Computed values

rock-salt BaS (space group Fm-3m), on the r2SCAN+rVV10 structure; HSE06 (remark: on the structure from r²SCAN+rVV10); electronic permittivity: 4.29 [experiment: electronic permittivity = 4.64 (rock-salt)]